Calculated properties

When the reaction CH* → C* + H* on Al-terminated Al3Ti(110) precovered with 10.7 C per nm² (surface cell area 1.4 nm²) is calculated with harmonic transition-state theory on RPBE//rev-vdW-DF2 (remark: the surface itself rearranges; the layer rearranges into a lower form than its reference; an adsorbed state may be short-lived; the layer has a lower arrangement that the search missed; counts from the reactant's rearranged layer; may include a further rebuilding of the surface), the log10 k$_{fwd}$ (s⁻¹) at 200 °C is -0.7, the log10 k$_{fwd}$ (s⁻¹) at 300 °C is 1.7 and the log10 k$_{fwd}$ (s⁻¹) at 400 °C is 3.4.
When NO on Ru(0001) + 1.9 chd/nm² precoverage (1.59 nm² cell, chd: 1,3-cyclohexadiene) is calculated with rev-vdW-DF2 (remark: this method missed its lab check on clean surfaces; the clean surface's cell may differ in width), the change in adsorption energy relative to the clean surface (positive = weaker binding) is -0.19 eV.
We ran HSE06 on r2SCAN+rVV10 geometries on anatase TiO$_2$ co-doped with 1 Bi and 1 Ta on Ti sites per 16 formula units (most stable configuration found, fully relaxed cell, P1 symmetry) (remark: not checked against measurements) and found that its calculated energy gap is 2.33 eV.
We ran DFT (r2SCAN) on the $\mathrm{V_{W}}$–$\mathrm{H_{i}}$ complex in 2H-WS$_2$ (2H polytype, at the measured lattice, charge -2, Cs symmetry, atom: the defect's H, with 1 S as neighbours) and found that its largest eigenvalue of the on-site force-constant matrix (all other atoms held fixed) is 23.7 eV/Å², its middle eigenvalue of the on-site force-constant matrix with all other atoms held fixed is 1.80 eV/Å², its self-force constant along the softest principal axis with the rest of the lattice frozen is 1.70 eV/Å² and its H − D isotopic difference in harmonic zero-point vibrational energy (ZPVE) is 70 meV.
When polar orthorhombic (Pca21) Hf$_{0.5}$Zr$_{0.5}$O$_2$ with Sr on 6.25% of the cation sites and Ta on 12.5% of the cation sites (zero stress, single Hf$_{13}$Zr$_{13}$Ta$_4$Sr$_2$O$_{64}$ SQS, homogeneous polarization switching via Pbcm, O ions crossing the cation planes) is calculated with HSE06 on r2SCAN+rVV10 geometries (remark: not checked against measurements), the ΔE$_{sw}$ (switching barrier) is 173.4 meV per formula unit.
We ran HISS + transition-state theory with r2SCAN prefactors on F on O's site in amorphous InGaZnO4 of low density (5.53 g/cm³) (mean over sites) (remark: a learned potential made the glass; not checked against measurements; a lower hop is often missed; one hop doesn't show how mobile it is) and found that its log10 Γ for the lowest-barrier hop of F to another site, Γ in s⁻¹, q = +1, 100 °C is -8.0, its log10 Γ for the lowest-barrier hop of F to another site, Γ in s⁻¹, q = +1, 250 °C is -2.0 and its log10 Γ for the lowest-barrier hop of F to another site, Γ in s⁻¹, q = +1, 400 °C is 1.4.
When CH$_3$CH(CH$_3$)NCHCNCH(CH$_3$)CH$_3$ on Co/Si-terminated CoSi(100) with 12.8 preadsorbed Si atoms per nm² (surface cell area 1.56 nm²) is calculated with rev-vdW-DF2 (remark: this method missed its lab check on clean surfaces), the formation energy referenced to gas-phase CH$_4$, NH$_3$ and H$_2$ is 5.92 eV and the change in adsorption energy relative to the clean surface (positive = weaker binding) is 0.42 eV.
When an O atom (neighbours Zn at 1.95 Å (which has 4 O), In at 2.09 Å (5 O), In at 2.16 Å (6 O), In at 2.23 Å (5 O); 2.56 Å from the defect) at an O vacancy holding one H (charge +1; as H on metal; the missing O was bonded to 3 In and 1 Zn; nearest metals Zn at 1.8 Å, In at 2.2 Å, In at 2.3 Å, In at 2.8 Å and In at 2.9 Å) in amorphous indium zinc oxide with an atomic In:Zn ratio of 1:1 is calculated with HSE06 ΔSCF on r2SCAN geometries (remark: not checked against measurements; a learned potential made the glass; without the cell's charged background, about 0.2 eV higher per unit of positive charge), the ΔBE(O 1s) relative to the O mean in the defect-free film is 0.21 eV.
When the $\mathrm{I_{i}}$ defect in Ni in #225 (ferromagnetic, I takes a site of Ni and pushes that atom out, under 1 bar of I2, if no compound forms) is calculated with RPBE (remark: not checked against measurements; the lowest interstitial has a host atom off its site, which may take a high barrier to reach; in the undisturbed crystal it would dissolve less, bind to vacancies more strongly and perhaps move faster; the small cell strains the interstitial, raising its energy), the log10 of the equilibrium concentration of dissolved I in atoms per host atom at 100 °C is -95.4, the log10 of the equilibrium concentration of dissolved I in atoms per host atom at 400 °C is -54.3 and the log10 of the equilibrium concentration of dissolved I in atoms per host atom at 800 °C is -35.1.
We ran harmonic transition-state theory on optB88-vdW//rev-vdW-DF2 on the surface reaction cyclo[C(CH$_2$CH$_3$)(SiCl$_2$)CHCHCHCH](ads) → EtCp(ads) + SiCl$_2$(ads) on CoSi$_2$(110) with mixed Co/Si termination (remark: the same calculation in rev-vdW-DF2 missed its lab check on barriers) and found that its log10 k$_{fwd}$ (s⁻¹) at 200 °C is 6.8, its log10 k$_{fwd}$ (s⁻¹) at 300 °C is 8.1, its log10 k$_{fwd}$ (s⁻¹) at 400 °C is 8.9 and its base-10 logarithm of the per-site reverse rate constant in s⁻¹ at 300 °C and unit coverages is 6.3.
When an O atom (bonded to 4 In at 2.07 to 2.36 Å) (the higher in coupling of 2 such) in amorphous indium zinc oxide with an atomic In:Zn ratio of 5:1 (no defects, quench #3) is calculated with DFT (r2SCAN) (remark: such values missed their lab check; a learned potential made the glass; the sign means little, as η is near 1), the ¹⁷O QCC (C_Q) is 2.30 MHz and the η (EFG) is 0.91.
When the recoil ejection of SiO from the surface of Si0.5Ge0.5(100)-(2×1), with one H on each dimer atom, then modified (added O: 6.5 per nm²) (kick along the outward normal to the group SiO as a whole with ligands that it shared with its neighbours, which has 1 Si-Ge, 2 Si-O and 1 O-Si bonds to the surface and whose Si lies 2.45 Å below the highest atom, 1.22 nm² cell at 0 K) is calculated with DFT (r2SCAN) (remark: Bader's method divides the host's own bonds unreliably), the atoms-in-molecules (AIM) charge on the kicked Si before the impulse is 2.58 e, the average net atomic charge (Bader) per Ge atom bonded to it before the recoil is applied is -0.01 e and the average net atomic charge (Bader) per Si atom bonded to it before the recoil is applied is 3.07 e.
We ran r2SCAN+rVV10 on a surface Si atom (bonded to 4 Si, and to Cu of the adsorbate; 1.2 Å below the adsorbate-free surface's top heavy atom) beside the adsorbed product of the step Si-H* + Cu(hfac)2 → Si-Cu(hfac)* + Hhfac on H-terminated Si(100)-(2×1) (one H per dimer atom) (adsorbate coverage of 0.85 per nm²) (remark: the product may have lower forms) and found that its Si-Si bond length (min) is 2.37 Å, its largest bond length d(Si–Si) is 2.43 Å and its Si(surface)-Cu(adsorbate) bond distance is 2.33 Å.
When the $\mathrm{Fe_{Ga}}$–$\mathrm{P_{N}}$ complex in α-GaN (charge +1, spin 2, about C3v symmetry, nucleus: Fe with 3 N at 1.91 Å and 1 P at 2.22 Å, part of the defect and with the most spin) is calculated with DD-PBE0 on HSE06 geometries (remark: transition-metal guests' couplings missed their lab check; may be spin-contaminated; the orbital term is left out, and may be large), the isotropic ⁵⁷Fe hyperfine coupling constant A$_{iso}$ is -10.3 MHz and the ⁵⁷Fe dipolar hyperfine parameter A$_{dip}$ (A∥ = A$_{iso}$ + 2A_dip) is -3.17 MHz.
When the $\mathrm{Cu_{Zn}}$–$\mathrm{Li_{i}}$ complex in B4 ZnO (in the q = 0 charge state) is calculated with DFT (r2SCAN), the Zn Bader charge averaged over 2 atoms located 3.5 Å from the center of the defect is 1.25 e and the O Bader charge averaged over 2 atoms located 3.8 Å from the center of the defect is -1.27 e.
We ran DFT (r2SCAN) on an O atom (bonded to 1 In, 1 Ga and 2 Zn at 1.84 to 2.11 Å) in In-Ga-Zn oxide (amorphous, 5:1:6 metal atomic ratio) (no defects, quench #5) (remark: such values missed their lab check; a learned potential made the glass) and found that its ¹⁷O QCC (C_Q) is 2.50 MHz and its η (EFG) is 0.23.
We ran r2SCAN+rVV10 on the band of the twist of CH2 bonded to C and Ir (mixed with the bend of CH bonded to two C, Ir and Pt; one mode per cell) at the reacting site after the step Pt(MeCp)Me3 → C9H15Pt* + H* (Pt(MeCp)Me3 dissociates at a C-H bond of the ring's methyl) on clean (111) surface of iridium (cell area 1.0 nm²) (remark: such values missed their lab check in r2SCAN+rVV10; the product may have lower forms) and found that its harmonic frequency is 1016 1/cm and its harmonic frequency ω of the deuterated analog (D for H) is 770 1/cm.
We ran DFT (PBEsol) on rock-salt AlN co-doped with 12.5 at.% Ga and 12.5 at.% Y (cation basis) (fully relaxed Al$_{36}$Ga$_6$Y$_6$N$_{48}$ supercell, one special quasi-random structure) (remark: the same calculation in r2SCAN+rVV10 missed its lab check) and found that its energy difference from the wurtzite phase, E − E$_{wurtzite}$ is 298.9 meV per formula unit.
When Si$_3$H$_8$* dissociating to SiH$_3$SiH$_2$SiH$_2$* + H* on Ni/Si-terminated NiSi(111) at 1.9 acac/nm² (1.54 nm² cell, acac: acetylacetonate) is calculated with rev-vdW-DF2 (remark: this method missed its lab check on clean surfaces' barriers; an adsorbed state may be short-lived), the energy barrier for the surface reaction from the adsorbed initial state is 0.32 eV.
We ran HSE06//r2SCAN+rVV10 on a single Ge adatom on bare MgO(100) (remark: the same calculation in r2SCAN+rVV10 missed its lab check on barriers; assumes that the spin changes freely along the path) and found that its hopping barrier along the easiest diffusion direction is 0.737 eV.
When P42/nmc tetragonal Hf$_{0.75}$Zr$_{0.25}$O$_2$ containing 6.25% silicon on the metal sites (fully relaxed Hf$_{23}$Zr$_7$Si$_2$O$_{64}$ supercell, one special quasi-random structure) is calculated with DFT (r2SCAN) (remark: the same calculation in r2SCAN+rVV10 missed its lab check; the tetragonal cell is distorted, and is tetragonal only on average), the total energy difference with respect to the polar Pca2_1 polymorph is -17.9 meV per formula unit.
We ran RPBE + harmonic transition-state theory on rescaled r2SCAN geometries and vibrations on migration of the Cl interstitial in AlTiN$_2$ in #141 (stable site: Cl in place of N, N pushed out, fastest path inside the (001) plane, 1 bar partial pressure of both HCl and H$_2$, dilute, no compound forming) (remark: not checked against measurements; the small cell strains the interstitial, raising its energy; the small cell strains the saddle, raising its energy; a lower path may have been missed) and found that its log₁₀ of the permeability Φ (atoms m⁻¹ s⁻¹) at 100 °C is -137.6, its log₁₀ of the permeability Φ (atoms m⁻¹ s⁻¹) at 400 °C is -68.9 and its log₁₀ of the permeability Φ (atoms m⁻¹ s⁻¹) at 800 °C is -37.0.
We ran DFT (PBEsol) on the band of the N-H stretch of hydrogen-bonded NH2 bonded to Hf and Si (the lower in wavenumber of 2 such; one mode per cell) at the reacting site before the step N-H* + N-Hf(NH2)3* → (N)2Hf(NH2)2* + NH3 (earlier: HfCl4 binds at N-H and loses Cl as HCl, then NH3 replaces the grafted group's Cl with NH2, releasing HCl (three times)) on β-Si3N4(0001) with 6.0 NH2 and 6.0 NH per nm² (1.5 nm² cell) (remark: such values missed their lab check in r2SCAN+rVV10) and found that its harmonic frequency is 3090 1/cm.
We ran HSE06 on r2SCAN geometries on an O atom (of a hydroxyl; neighbours Zn at 1.99 Å (which has 5 O), Zn at 2.03 Å (4 O), In at 2.57 Å (4 O); H at 0.994 Å; 0.99 Å from the defect) at interstitial H (charge -1; as a hydroxyl; nearest metals Zn at 2.4 Å, Zn at 2.4 Å, Zn at 2.7 Å, Zn at 2.7 Å and Zn at 3.0 Å) in amorphous indium zinc oxide with an atomic In:Zn ratio of 1:5 (remark: such values missed their lab check; a learned potential made the glass; it may ionize in a larger cell; metals trap two of the electrons, and in HSE06 such forms are almost never as stable as charge +1; includes a lasting rearrangement of the glass; the sign means little, as η is near 1) and found that its ¹⁷O QCC (C_Q) is 4.03 MHz and its η (EFG) is 0.98.
When the transition state of the gas-phase protolysis WCl5I + HI → WCl4I2 + HCl (singlet path) is calculated with ωB97X-D3(BJ), the r(W–Cl) for the bond being broken is 2.57 Å, the Mayer bond order of the breaking W–Cl bond is 0.68, the r(H–I) for the bond being broken is 1.72 Å, the Mayer bond order of the breaking H–I bond is 0.69, the d(W–I) of the forming bond is 2.90 Å and the BO_Mayer(W–I) of the forming bond is 0.65.
We ran B3LYP-D4/C-PCM on the second transition state (TS2) in the mechanism by which H$_3$PO$_4$ cleaves the In–O bond of InF$_2$(H$_2$O)-OIn(OH)$_2$(H$_2$O) (a cluster representing In$_2$O$_3$) in water (3 further explicit waters, etchant at 1 mol/L, a path on which the metal first binds the new group; at this point: In-O breaks and H transfer) and found that its length of the In–O bond to the leaving group is 2.405 Å and its absolute value of the imaginary frequency is 633 1/cm.
We ran PBEsol on HSE06 geometries on K on Ga's site in beta-Ga2O3 in C2/m (charge +1, spin 3/2, on the Ga site with 4 O at a mean 1.84 Å, about C1 symmetry, nucleus: O with 2 Ga at 1.86 to 1.88 Å and 1 K at 2.31 Å, 3.84 Å from the atom with the most spin) (remark: a lower, rearranged state exists) and found that its ¹⁷O Fermi contact term is -12.5 MHz, its ¹⁷O anisotropic hfi parameter (A∥ − a)/2 is -29.7 MHz and its atomic spin population (Voronoi partitioning) is 0.575 electrons.
When rupture of the Sn–O linkage of Sn(OH)$_3$-OSn(OH)$_3$ (a molecular model of SnO$_2$) in water on attack by HO$_2$⁻ (whose O–O linkage stays intact) (3 extra explicit H2O, [etchant] = 1 M, incoming ligand coordinates to the metal first) is calculated with LC-ωPBE-D3(BJ)/SMD//B3LYP-D4 (remark: this method missed its lab check; no saddle was found, so a constrained structure stands in for it; includes the metal's uptake of water; the metal may hold too few waters; forms with a further bridge, which can be much lower, were left out), the Gibbs free energy change from the isolated reactants to transition state 3 (tin–oxygen bond scission) at 25 °C is -96.0 kJ/mol.
When the gas-phase EI fragmentation FeBr(CO)$_3$ + e⁻ → [Fe(CO)$_3$]⁺ + Br + 2e⁻ is calculated with CCSD(T)//ωB97X-D3(BJ) (remark: not checked against measurements; some of this molecule's thresholds have a large triples correction; a ground state's spin is unsure), the thermodynamic energy threshold E$_{thr}$ at 0 K is 10.27 eV.
When freestanding 1T-SnSe$_2$ monolayer with one Pd adatom is calculated with dielectric-dependent range-separated hybrid r2SCAN (remark: the adatom has sunk in, nearly as a split interstitial; such values missed their lab check), the (+/0) donor level above the valence band is 0.88 eV, the (+/0) donor level below the conduction band is 1.48 eV and the CTL (+1/0) w.r.t. vacuum is -6.17 eV.
We ran ωB97M-V without VV10//ωB97X-D3(BJ) on gaseous PMe2(OiPr) (name: isopropoxydimethylphosphine) (remark: not checked against measurements) and found that its static electronic polarizability (α$_{xx}$ + α$_{yy}$ + α$_{zz}$)/3 is 14.4 Å3.
We ran r2SCAN+rVV10 on the reaction Si-C + HBr → Si-Br + H-C of one molecule with one Si-C bond in amorphous Si$_{40}$C$_{44}$H$_{60}$ (SiC:H, [H] = 42 at.%) (at one 1.88 Å bond picked as typical, with the attacked Si bonded to 3 C and 1 Si, and the leaving C to 2 H and 2 Si at angles of 101°, 113° and 116° to the bond, at the transition state) (remark: the glass is a bond-switching model; other bonds change too; a higher saddle may lie on the way) and found that its net Bader charge of the silicon atom under attack is 1.93 e, its Bader charge on the leaving C atom is -1.35 e, its Bader charge of the molecule-derived Br is -0.48 e and its Bader effective charge of the H atom that undergoes transfer is 0.30 e.